V_O + F near the interface of a-La2O3 on a-SiO2, 3.1 Å into the a-La2O3 from interface 1 | DFT (r2SCAN) (remark: one site in one model; a lower structure may be missing; not checked against measurements) | fluorine binding energy with respect to interstitial F 5.2 Å into amorphous La2O3 (positive = bound), Fermi level at the valence-band maximum of amorphous La2O3 0.49 eV | binding energy of F relative to interstitial F at 5.2 Å into the amorphous La2O3, positive for bound, EF at the a-La2O3 midgap 0.49 eV